Relaxed structures from a DFT study of a P vacancy near the interface of Al2O3 on In-terminated InP(001)

They can include metastable forms and reference structures, such as a clean host or a free molecule. Learned potentials proposed many of the starting structures, and made any amorphous part.

A periodic cell (Al58H2In56O98P47, charge -2, net moment 1 μB), relaxed in r2SCAN:
261
Lattice="11.8136 0 0 0 11.8136 0 0.3338 0.4991 31.6408" pbc="T T T"
In 6.467 5.705 0.014
In 0.516 0.132 0.081
In 8.993 3.039 0.137
O 7.878 10.841 0.111
In 2.77 3.297 0.233
In 11.511 6.285 0.165
In 6.055 0.043 0.419
In 8.918 9.221 0.898
In 2.938 9.084 1.008
P 4.508 4.767 1.538
P 7.398 1.787 1.685
P 10.272 4.648 1.685
P 1.529 1.722 1.823
P 1.344 7.414 1.836
P 7.298 7.494 1.759
P 10.63 10.784 1.844
P 4.538 10.653 2.035
In 5.876 3.283 3.138
In 8.945 0.311 3.192
In 11.799 3.204 3.188
In 3.04 6.073 3.218
In 8.826 6.097 3.249
In 11.838 9.117 3.31
In 2.951 0.334 3.394
In 5.957 8.998 3.369
P 4.512 1.796 4.731
P 10.334 1.788 4.734
P 1.511 4.632 4.677
P 7.349 4.654 4.726
P 10.33 7.595 4.698
P 7.477 10.585 4.668
P 4.387 7.596 4.765
P 1.518 10.569 4.785
In 5.966 0.237 6.169
In 11.804 0.265 6.196
In 2.969 3.2 6.22
In 8.848 3.217 6.229
In 5.9 6.135 6.229
In 11.842 6.133 6.167
In 8.889 9.098 6.202
In 2.962 9.1 6.276
P 1.48 1.727 7.667
P 7.393 1.717 7.679
P 4.42 4.675 7.694
P 10.34 4.701 7.665
P 1.461 7.609 7.68
P 7.374 7.647 7.655
P 4.466 10.603 7.661
P 10.34 10.591 7.662
In 2.957 0.244 9.155
In 8.868 0.246 9.171
In 5.913 3.2 9.17
In 11.815 3.215 9.159
In 2.933 6.137 9.181
In 8.843 6.172 9.158
In 5.9 9.108 9.171
In 11.795 9.104 9.156
P 4.441 1.714 10.612
P 10.333 1.743 10.615
P 1.451 4.688 10.645
P 7.356 4.711 10.626
P 4.419 7.617 10.617
P 10.304 7.651 10.62
P 1.449 10.594 10.596
P 7.374 10.589 10.62
In 5.931 0.269 12.131
In 11.796 0.259 12.125
In 2.955 3.178 12.096
In 8.876 3.257 12.102
In 11.758 6.175 12.136
In 2.89 9.07 12.069
In 8.814 9.105 12.131
In 5.857 6.152 12.177
P 4.404 10.541 13.472
P 1.444 1.761 13.551
P 7.403 1.797 13.56
P 4.34 4.678 13.616
P 10.346 4.661 13.613
P 7.379 7.61 13.619
P 1.412 7.671 13.578
P 10.244 10.639 13.564
In 2.943 12.044 14.906
In 5.851 9.128 15.029
In 11.62 9.06 15.031
In 8.902 0.396 15.116
In 5.88 3.228 15.051
In 2.454 5.793 15.1
In 8.927 6.158 15.131
In 0.306 3.499 15.201
P 1.351 10.664 16.348
P 4.563 1.502 16.417
P 4.415 7.44 16.355
P 7.195 10.809 16.446
P 10.498 1.766 16.602
P 7.415 4.587 16.6
P 10.462 7.501 16.671
In 2.844 9 17.48
In 8.757 9.119 17.46
In 3.025 2.987 17.685
In 6.237 6.447 17.878
In 0.33 0.405 18.136
In 8.843 2.973 18.12
In 1.941 5.539 18.241
In 5.994 0.338 18.434
O 1.526 7.573 18.386
O 7.239 8.094 18.548
O 1.531 1.964 18.823
O 7.752 1.369 19.129
O 4.53 3.203 19.203
O 2.56 9.96 19.31
H 9.479 3.992 19.364
O 8.581 10.181 19.363
O 3.507 5.912 19.737
O 4.271 0.579 19.769
Al 1.102 8.483 19.828
O 5.555 10.144 19.812
O 0.831 4.585 19.908
Al 7.084 9.255 19.877
Al 4.746 4.705 20.022
O 6.144 5.784 19.959
O 11.308 9.247 19.97
O 11.522 11.72 20.07
Al 1.154 2.882 20.263
Al 10.072 10.605 20.272
Al 3.872 10.709 20.254
Al 4.377 2.126 20.75
Al 7.961 1.376 20.931
O 11.947 7.112 20.851
O 11.432 2.44 21.02
O 2.372 8.256 21.119
O 6.251 2.107 21.151
Al 3.181 6.755 21.219
O 9.533 0.454 21.316
O 2.637 2.877 21.253
Al 0.497 5.523 21.339
O 7.183 8.21 21.371
Al 6.262 6.671 21.523
O 4.805 3.982 21.634
Al 10.933 8.394 21.584
Al 11.38 0.733 21.717
O 8.527 3.028 21.712
O 9.553 9.641 21.698
O 3.15 10.623 21.975
Al 10.264 3.247 22.116
Al 6.717 3.624 22.136
O 2.175 5.595 22.148
O 7.315 11.901 22.138
O 4.621 6.871 22.19
O 10.928 4.906 22.31
O 4.278 1.126 22.372
O 1.223 0.883 22.543
Al 3.1 4.023 22.607
O 6.965 5.401 22.557
O 9.826 7.406 22.644
Al 2.174 9.226 22.596
Al 8.428 8.59 22.695
O 0.357 9.125 22.689
Al 5.961 1.021 22.8
Al 8.967 11.471 22.976
Al 2.84 12.098 22.997
O 10.852 11.501 23.23
O 10.958 2.385 23.502
O 6.49 2.641 23.589
Al 10.252 5.998 23.59
O 1.615 3.701 23.772
O 2.886 8.083 23.795
Al 0.991 2.031 23.936
O 4.149 4.714 23.906
O 8.511 9.979 23.904
Al 3.814 6.531 23.997
O 7.577 7.695 24.036
Al 11.803 10.275 24.002
O 8.814 1.079 24.148
Al 7.249 5.992 24.24
O 1.814 10.346 24.268
O 8.952 5.185 24.446
O 2.773 1.215 24.541
O 6.137 0.399 24.589
O 11.703 6.343 24.576
Al 7.318 1.7 24.795
Al 1.167 5.079 24.859
O 5.291 6.812 24.908
Al 10.266 1.628 25.084
Al 8.15 8.945 25.309
Al 2.4 8.965 25.251
O 12.049 1.388 25.404
Al 5.048 4.54 25.403
O 6.79 4.754 25.425
O 2.592 5.936 25.398
O 10.995 9.569 25.407
O 6.342 9.55 25.611
O 9.429 7.597 25.771
Al 8.507 4.113 25.9
Al 11.35 7.757 25.856
Al 3.682 1.384 26.048
O 10.184 3.299 26.008
O 4.612 2.948 26.146
Al 5.396 8.146 26.071
Al 6.071 11.231 26.06
O 7.802 2.481 26.244
O 1.235 8.301 26.378
O 3.72 8.738 26.382
O 9.72 0.458 26.503
O 1.027 4.264 26.453
O 4.558 11.805 26.749
O 8.575 9.72 26.914
Al 10.257 10.511 26.878
Al 0.753 0.957 26.988
O 4.497 5.306 27.024
Al 2.612 5.071 27.137
Al 11.407 3.573 27.248
O 11.094 6.525 27.19
Al 9.329 6.638 27.241
O 12.067 11.158 27.243
O 2.389 1.431 27.305
O 6.56 7.446 27.269
O 8.645 5.042 27.443
O 6.927 12.074 27.416
Al 8.414 1.282 27.592
Al 2.59 8.069 27.748
Al 4.808 3.627 27.902
O 11.549 1.977 28.051
O 1.925 6.407 28.112
Al 5.549 6.312 28.278
Al 7.656 8.849 28.265
O 3.065 3.78 28.377
O 10.809 9.418 28.422
Al 5.375 12.152 28.528
O 4.882 2.06 28.64
Al 12.083 6.124 28.555
O 4.148 7.528 28.553
O 6.088 9.676 28.643
O 6.156 4.612 28.654
O 8.846 7.465 28.668
O 8.557 2.672 28.765
O 11.667 4.421 28.824
Al 0.411 10.351 28.774
Al 3.061 1.908 28.94
Al 7.887 4.254 28.908
O 1.999 9.504 28.86
O 9.212 12.123 29.05
O 3.678 11.93 29.336
Al 10.672 1.206 29.417
Al 5.169 8.542 29.58
Al 10.015 8.395 29.681
O 11.479 7.108 29.804
O 8.478 9.539 29.773
O 6.119 7.082 29.938
O 11.801 11.695 29.901
Al 3.019 10.489 29.976
Al 8.036 11.206 29.995
O 6.436 12.021 30.013
O 1.744 2.146 30.149
Al 0.573 3.485 30.177
O 8.133 4.84 30.61
O 10.918 2.472 30.723
O 4.168 9.361 30.723
H 4.295 2.961 30.9
O 1.286 4.736 31.194
O 10.374 8.432 31.434
O 2.11 10.829 31.432

A periodic cell (Al58H2In56O98P47, charge -1), relaxed in r2SCAN:
261
Lattice="11.8136 0 0 0 11.8136 0 0.3338 0.4991 31.6408" pbc="T T T"
In 6.448 5.709 0.007
In 0.509 0.134 0.076
In 8.979 3.043 0.137
O 7.867 10.845 0.116
In 2.757 3.297 0.231
In 11.505 6.279 0.166
In 6.042 0.043 0.422
In 8.904 9.218 0.893
In 2.922 9.077 0.995
P 4.496 4.764 1.54
P 7.387 1.785 1.687
P 10.261 4.645 1.688
P 1.52 1.719 1.823
P 1.333 7.41 1.838
P 7.284 7.49 1.757
P 10.62 10.78 1.84
P 4.522 10.645 2.03
In 5.864 3.278 3.135
In 8.934 0.304 3.186
In 11.785 3.197 3.184
In 3.027 6.066 3.217
In 8.812 6.092 3.244
In 11.824 9.111 3.304
In 2.939 0.325 3.389
In 5.941 8.991 3.363
P 4.5 1.787 4.73
P 10.323 1.779 4.734
P 1.498 4.623 4.681
P 7.338 4.648 4.727
P 10.317 7.588 4.697
P 7.464 10.577 4.666
P 4.375 7.586 4.767
P 1.505 10.56 4.785
In 5.952 0.227 6.161
In 11.791 0.254 6.188
In 2.954 3.184 6.215
In 8.835 3.206 6.221
In 5.887 6.124 6.223
In 11.828 6.126 6.162
In 8.875 9.089 6.194
In 2.947 9.088 6.268
P 1.471 1.707 7.672
P 7.381 1.705 7.678
P 4.406 4.661 7.693
P 10.328 4.688 7.665
P 1.446 7.601 7.684
P 7.361 7.636 7.656
P 4.454 10.586 7.658
P 10.326 10.581 7.661
In 2.944 0.215 9.149
In 11.802 3.197 9.146
In 8.83 6.16 9.145
In 11.779 9.097 9.149
In 8.851 0.229 9.163
In 5.895 3.182 9.156
In 2.918 6.124 9.17
In 5.887 9.097 9.164
P 4.439 1.678 10.606
P 10.325 1.721 10.611
P 1.439 4.668 10.641
P 7.338 4.698 10.618
P 4.403 7.603 10.615
P 10.28 7.65 10.617
P 1.44 10.568 10.615
P 7.358 10.574 10.625
In 5.92 0.242 12.139
In 11.775 0.233 12.12
In 2.952 3.145 12.058
In 8.844 3.223 12.069
In 11.742 6.173 12.097
In 2.882 9.039 12.082
In 8.792 9.096 12.134
In 5.851 6.149 12.157
P 1.452 1.733 13.545
P 4.376 10.526 13.489
P 7.401 1.776 13.563
P 4.359 4.624 13.58
P 10.283 4.686 13.564
P 1.393 7.626 13.595
P 7.355 7.598 13.628
P 10.244 10.61 13.572
In 2.919 12.01 14.944
In 0.208 3.471 15.034
In 2.413 5.654 14.958
In 11.604 9.029 15.05
In 5.803 9.087 15.032
In 8.925 0.396 15.104
In 5.887 3.205 15.059
In 8.892 6.151 15.143
P 4.574 1.474 16.417
P 4.348 7.347 16.356
P 1.34 10.607 16.37
P 7.189 10.804 16.425
P 10.547 1.791 16.604
P 7.406 4.577 16.614
P 10.44 7.473 16.681
In 8.749 9.116 17.443
In 2.867 8.969 17.533
In 3.108 2.966 17.722
In 6.227 6.449 17.886
In 8.873 2.999 18.13
In 0.392 0.373 18.157
In 1.944 5.489 18.284
O 1.479 7.52 18.374
In 6.052 0.327 18.46
O 7.208 8.121 18.536
O 1.539 2.003 18.796
O 7.793 1.393 19.131
O 4.568 3.26 19.209
O 2.804 10.082 19.211
O 8.616 10.187 19.333
H 9.525 4.027 19.355
O 3.497 5.933 19.743
O 4.333 0.662 19.767
Al 0.902 8.255 19.837
O 5.682 10.271 19.84
O 0.826 4.583 19.932
Al 7.133 9.275 19.883
Al 4.752 4.749 20.05
O 6.147 5.819 19.966
O 11.25 9.207 19.978
O 11.548 11.699 20.079
Al 1.162 2.876 20.269
Al 10.071 10.619 20.281
Al 3.98 10.793 20.26
Al 4.416 2.173 20.771
Al 7.977 1.397 20.94
O 11.828 7.049 20.878
O 11.436 2.44 21.012
O 2.273 8.264 21.031
O 6.275 2.142 21.159
O 2.649 2.895 21.245
Al 3.155 6.796 21.214
O 9.545 0.46 21.305
Al 0.48 5.486 21.386
O 7.18 8.231 21.373
Al 6.258 6.698 21.534
O 4.804 3.994 21.644
Al 10.87 8.401 21.626
Al 11.39 0.738 21.731
O 8.541 3.043 21.719
O 9.518 9.66 21.705
O 3.176 10.625 21.949
Al 10.271 3.239 22.128
O 2.162 5.618 22.144
O 7.327 11.926 22.141
Al 6.739 3.644 22.156
O 4.605 6.903 22.166
O 10.909 4.897 22.348
O 4.291 1.132 22.373
O 1.239 0.889 22.532
Al 2.147 9.246 22.532
Al 3.093 4.039 22.61
O 6.95 5.425 22.569
O 9.785 7.416 22.673
Al 8.395 8.613 22.722
O 0.33 9.12 22.681
Al 5.972 1.035 22.814
Al 8.969 11.481 22.982
Al 2.85 12.091 22.995
O 10.854 11.499 23.22
O 10.974 2.36 23.49
O 6.498 2.655 23.601
Al 10.223 6.007 23.615
O 2.858 8.088 23.733
O 1.607 3.712 23.76
Al 1.009 2.026 23.942
O 4.14 4.732 23.903
O 8.503 10 23.92
Al 3.798 6.546 24
Al 11.799 10.279 24
O 8.82 1.095 24.148
O 7.553 7.719 24.052
O 1.814 10.361 24.222
Al 7.208 6.019 24.263
O 2.771 1.222 24.536
O 8.92 5.202 24.46
O 6.143 0.409 24.592
O 11.689 6.353 24.572
Al 7.325 1.708 24.806
Al 1.155 5.092 24.858
O 5.287 6.837 24.888
Al 10.27 1.639 25.091
Al 2.394 8.97 25.204
Al 8.143 8.963 25.326
O 12.053 1.396 25.408
Al 5.034 4.525 25.4
O 6.768 4.762 25.436
O 2.579 5.959 25.384
O 10.988 9.584 25.405
O 6.34 9.567 25.618
O 9.424 7.61 25.77
Al 8.495 4.126 25.905
Al 11.343 7.772 25.855
O 10.184 3.316 25.994
Al 3.67 1.384 26.054
O 4.599 2.945 26.144
Al 5.394 8.162 26.066
Al 6.066 11.244 26.067
O 7.8 2.493 26.253
O 1.233 8.317 26.344
O 3.712 8.752 26.336
O 1.026 4.275 26.447
O 9.715 0.472 26.504
O 4.55 11.811 26.75
O 8.576 9.734 26.925
Al 10.254 10.525 26.885
Al 0.743 0.969 26.998
O 4.486 5.31 27.009
Al 2.606 5.084 27.137
Al 11.401 3.589 27.245
O 11.091 6.541 27.188
Al 9.325 6.649 27.242
O 12.056 11.168 27.244
O 2.381 1.439 27.31
O 6.566 7.451 27.253
O 8.644 5.051 27.446
O 6.919 12.089 27.419
Al 8.409 1.29 27.599
Al 2.585 8.09 27.716
Al 4.799 3.635 27.9
O 11.537 1.993 28.05
O 1.92 6.429 28.097
Al 5.548 6.319 28.258
Al 7.659 8.858 28.272
O 3.058 3.794 28.376
O 10.807 9.424 28.424
O 4.152 7.551 28.508
Al 5.369 12.165 28.533
O 4.874 2.071 28.642
O 6.152 4.619 28.638
Al 12.082 6.14 28.552
O 6.092 9.68 28.645
O 8.843 7.472 28.671
O 8.563 2.682 28.77
O 11.667 4.436 28.82
O 1.998 9.518 28.839
Al 0.406 10.362 28.775
Al 3.054 1.918 28.945
Al 7.881 4.261 28.908
O 9.204 12.129 29.051
O 3.673 11.94 29.34
Al 10.658 1.222 29.418
Al 5.16 8.546 29.567
Al 10.016 8.399 29.685
O 11.481 7.119 29.805
O 8.48 9.545 29.783
O 6.097 7.078 29.927
O 11.792 11.71 29.896
Al 3.013 10.493 29.966
Al 8.029 11.212 30
O 6.43 12.029 30.015
O 1.735 2.158 30.15
Al 0.562 3.497 30.176
O 8.117 4.844 30.612
O 10.908 2.485 30.724
O 4.154 9.357 30.711
H 4.286 2.964 30.899
O 1.276 4.744 31.197
O 10.365 8.425 31.441
O 2.094 10.824 31.42

A periodic cell (Al58H2In56O98P47, charge +1), relaxed in r2SCAN:
261
Lattice="11.8136 0 0 0 11.8136 0 0.3338 0.4991 31.6408" pbc="T T T"
In 0.508 0.14 0.064
In 8.972 3.057 0.144
O 7.89 10.856 0.116
In 2.75 3.314 0.228
In 11.507 6.284 0.163
In 6.058 0.035 0.434
In 8.913 9.222 0.901
In 2.918 9.072 0.975
P 4.507 4.755 1.55
P 7.402 1.777 1.702
P 10.275 4.641 1.695
P 1.533 1.712 1.819
P 1.346 7.399 1.845
P 7.296 7.483 1.757
P 10.637 10.774 1.852
P 4.53 10.622 2.026
In 5.877 3.266 3.141
In 8.95 0.292 3.197
In 11.796 3.18 3.187
In 3.044 6.059 3.225
In 8.824 6.081 3.244
In 11.839 9.097 3.308
In 2.955 0.311 3.38
In 5.951 8.974 3.364
P 4.521 1.758 4.74
P 1.52 4.599 4.692
P 7.362 4.628 4.739
P 10.337 7.566 4.711
P 7.483 10.552 4.683
P 10.347 1.754 4.758
P 4.403 7.566 4.792
P 1.531 10.541 4.793
In 5.974 0.2 6.169
In 11.816 0.219 6.197
In 2.976 3.152 6.215
In 8.852 3.182 6.23
In 5.923 6.102 6.235
In 11.85 6.097 6.163
In 8.897 9.061 6.204
In 2.974 9.075 6.276
P 1.504 1.665 7.695
P 7.406 1.672 7.706
P 4.444 4.62 7.702
P 10.357 4.653 7.688
P 1.479 7.568 7.695
P 7.406 7.598 7.696
P 10.363 10.534 7.693
P 4.484 10.561 7.696
In 11.826 3.147 9.143
In 2.98 0.191 9.179
In 8.885 0.19 9.165
In 5.916 3.144 9.171
In 2.963 6.09 9.151
In 8.883 6.123 9.175
In 11.811 9.035 9.167
In 5.92 9.058 9.177
P 10.372 1.667 10.643
P 1.48 4.63 10.638
P 4.447 7.534 10.641
P 1.499 10.49 10.647
P 7.4 10.533 10.646
P 4.436 1.688 10.673
P 7.375 4.651 10.652
P 10.371 7.558 10.693
In 5.95 0.22 12.114
In 2.951 3.184 12.115
In 8.88 3.172 12.07
In 2.922 8.939 12.105
In 8.85 9.039 12.114
In 11.826 11.957 12.105
In 5.891 6.091 12.181
In 11.863 6.074 12.168
P 4.431 10.461 13.46
P 1.488 1.688 13.592
P 7.424 1.737 13.576
P 10.35 4.608 13.644
P 7.428 7.532 13.629
P 10.299 10.531 13.583
P 4.362 4.625 13.706
P 1.485 7.522 13.73
In 2.969 11.91 14.915
In 11.465 2.769 14.965
In 5.948 9.11 14.969
In 8.923 0.299 15.074
In 5.953 3.197 15.085
In 11.605 8.927 15.081
In 8.93 6.109 15.184
In 2.943 6.059 15.297
P 4.829 1.215 16.298
P 1.323 10.593 16.344
P 7.386 10.627 16.419
P 4.602 7.601 16.552
P 7.453 4.546 16.651
P 10.522 7.349 16.743
P 10.471 1.427 16.799
In 8.923 9.039 17.602
In 2.875 9.065 17.564
In 6.397 6.429 17.959
In 3.424 2.009 18.054
In 8.929 2.947 18.127
In 1.842 5.568 18.073
O 1.474 7.661 18.324
In 6.328 11.962 18.374
O 7.315 8.118 18.647
In 0.888 11.655 18.609
O 1.529 1.86 18.822
O 2.706 10.451 19.143
O 7.802 1.402 19.166
O 4.489 3.329 19.177
H 9.588 4.013 19.314
O 8.556 10.297 19.378
O 3.388 5.965 19.62
O 4.279 0.802 19.708
O 0.827 4.586 19.77
Al 0.777 8.226 19.789
O 5.638 10.331 19.8
O 11.16 9.232 19.891
Al 7.119 9.315 19.941
Al 4.65 4.811 20.009
O 6.076 5.848 19.974
Al 1.138 2.881 20.212
Al 3.97 10.939 20.283
O 11.594 11.655 20.316
Al 10.023 10.707 20.359
Al 4.418 2.266 20.845
O 11.736 7.041 20.803
O 2.21 8.328 20.915
Al 7.944 1.434 20.974
O 11.419 2.482 20.969
Al 3.066 6.824 21.12
O 6.249 2.195 21.165
O 2.603 2.913 21.226
O 9.516 0.503 21.34
Al 0.424 5.464 21.267
O 7.098 8.281 21.416
Al 6.188 6.731 21.544
O 4.733 4.033 21.605
Al 10.806 8.409 21.603
O 8.512 3.084 21.713
O 9.476 9.659 21.697
Al 11.355 0.834 21.883
O 3.158 10.642 21.909
O 2.082 5.629 22.033
Al 10.247 3.266 22.093
O 4.51 6.914 22.086
O 7.283 11.948 22.139
Al 6.725 3.682 22.167
O 4.272 1.101 22.344
O 10.886 4.914 22.298
Al 2.101 9.264 22.472
O 1.24 0.914 22.571
Al 3.022 4.092 22.584
O 6.892 5.46 22.563
O 9.741 7.42 22.645
O 0.286 9.141 22.622
Al 8.359 8.632 22.743
Al 5.942 1.049 22.853
Al 8.917 11.526 23.033
Al 2.824 12.07 23.033
O 10.796 11.514 23.28
O 10.961 2.296 23.399
O 6.449 2.683 23.602
Al 10.199 6.018 23.592
O 1.57 3.753 23.744
O 2.804 8.1 23.666
O 4.097 4.761 23.869
O 8.469 10.024 23.924
Al 1.051 2.052 23.971
Al 3.76 6.576 23.988
Al 11.766 10.275 23.985
O 8.768 1.159 24.145
O 7.54 7.739 24.062
O 1.8 10.384 24.154
Al 7.175 6.047 24.265
O 8.89 5.212 24.422
O 2.779 1.245 24.546
O 11.659 6.372 24.548
O 6.117 0.434 24.604
Al 7.276 1.755 24.839
O 5.267 6.875 24.836
Al 1.125 5.128 24.859
Al 10.254 1.647 25.078
Al 2.372 8.981 25.157
Al 8.125 8.977 25.342
O 12.042 1.451 25.405
Al 5.006 4.527 25.37
O 6.74 4.777 25.415
O 2.554 6.001 25.354
O 10.97 9.587 25.389
O 6.328 9.586 25.611
O 9.407 7.621 25.767
Al 11.322 7.786 25.849
O 10.181 3.341 25.942
Al 8.485 4.151 25.889
Al 3.666 1.392 26.079
O 4.595 2.95 26.122
Al 5.379 8.178 26.053
Al 6.053 11.253 26.081
O 7.784 2.532 26.271
O 1.217 8.34 26.305
O 3.693 8.774 26.277
O 1.016 4.298 26.434
O 9.698 0.488 26.473
O 4.535 11.812 26.759
O 8.569 9.754 26.924
Al 10.244 10.544 26.883
Al 0.724 0.996 27
O 4.471 5.323 26.971
Al 2.597 5.104 27.134
Al 11.381 3.613 27.229
O 11.085 6.554 27.177
Al 9.316 6.664 27.243
O 6.571 7.456 27.215
O 12.037 11.191 27.22
O 2.365 1.453 27.315
O 8.647 5.061 27.431
O 6.909 12.116 27.411
Al 8.406 1.304 27.598
Al 2.575 8.12 27.681
Al 4.796 3.65 27.881
O 11.507 2.018 28.033
O 1.913 6.46 28.073
Al 5.551 6.331 28.227
Al 7.662 8.874 28.276
O 3.056 3.814 28.359
O 4.159 7.579 28.443
O 10.805 9.437 28.413
Al 12.079 6.16 28.545
Al 5.367 12.182 28.547
O 4.867 2.086 28.622
O 6.155 4.631 28.601
O 6.091 9.689 28.628
O 8.838 7.485 28.671
O 8.586 2.693 28.767
O 11.666 4.455 28.806
O 1.995 9.546 28.803
Al 0.399 10.387 28.758
Al 7.881 4.266 28.899
Al 3.049 1.939 28.951
O 9.203 12.131 29.027
Al 10.639 1.253 29.414
O 3.673 11.963 29.351
Al 5.149 8.554 29.541
Al 10.019 8.411 29.685
O 11.478 7.132 29.801
O 8.481 9.556 29.782
O 6.075 7.079 29.905
O 11.786 11.739 29.877
Al 3.005 10.506 29.951
Al 8.04 11.224 30.002
O 6.439 12.039 30.019
O 1.722 2.179 30.143
Al 0.55 3.518 30.173
O 8.103 4.845 30.606
O 10.898 2.507 30.722
O 4.138 9.356 30.686
H 4.266 3.008 30.861
O 1.268 4.764 31.194
O 10.37 8.434 31.441
O 2.081 10.819 31.406
In 6.77 6.217 31.633
